Computed values

* Cu$_2$CdGeTe$_4$ (I$\bar{4}$2m), neutral missing Ge atom, μ_Ge at the Ge-rich limit: r2SCAN+rVV10 (remark: ends as Cu on Ge's site, 4.3 Å from a vacancy of Cu) formation energy E$_f$ 0.93 eV
* Fe$_3$Rh$_2$Pd (P4/mmm): r2SCAN + spin-orbit coupling Rh orbital magnetic moment (spin quantization axis along c) 0.067 μ_B, Pd orbital magnetic moment (spin quantization axis along c) 0.042 μ_B, m$_L$(Rh) with spins along the a direction 0.064 μ_B, m$_L$(Pd) with spins along the a direction 0.034 μ_B
* Gd$_2$Sn$_2$O$_7$(110)/InF$_3$(10$\bar{1}$4) interface: r2SCAN+rVV10 interfacial dipole energy -0.67 eV
* Pd$_3$PtAu$_2$ (P4/mmm), 197Au Mössbauer spectroscopy: r²SCAN Mössbauer quadrupole splitting of gold 0.05 mm/s, EFG V$_{zz}$ (Au) 0.44 ×10²¹ V/m², electric field gradient asymmetry η at the gold nucleus 0.00